{"compound": "ferrous chromite (FeCr2O4)", "space_group": "Fd-3m", "expt.": "saturation moment per atom = 0.11 μB (spinel)", "method": "PBE", "largest atomic moment [μB]": 3.10, "magnetisation [T]": 0.32, "size of the spin polarisation at Fermi level [%]": 100, "lead of parallel spins over the best other order [meV per magnetic atom]": -125}
{"compound": "SrSnF6", "space_group": "R-3", "method": "HSE06", "theoretical band gap [eV]": 8.1}
{"compound": "CeCrB4", "space_group": "Pbam", "method": "r2SCAN", "energy of formation [eV/atom]": -0.6}
{"compound": "NbMoB3", "space_group": "Cmcm", "method": "PBE", "net moment [μB/atom]": 0.0}
{"compound": "Li2CoBr2Cl2", "space_group": "Cmmm", "method": "HSE06", "volume [Å³/atom]": 21}
{"compound": "iron titanium trioxide (FeTiO3)", "space_group": "P1", "expt.": "FeTiO3 (ilmenite, R-3): density = 4.7 g/cm³ (specific gravity)", "method": "r2SCAN+U", "density [g/cm³]": 4.76, "energy above competing phases [meV/atom]": 62}
{"compound": "FeCr3S6", "space_group": "R3", "system": "element: Fe", "method": "r2SCAN+U+V (U and V by linear response)", "largest moment of an atom by r2SCAN+U+V [μB]": 3.75}
{"compound": "α-tellurium(IV) oxide", "space_group": "P41212", "method": "AFQMC on cohesion (against r2SCAN)", "correction by AFQMC to the cohesive energy [eV per atom]": -0.05}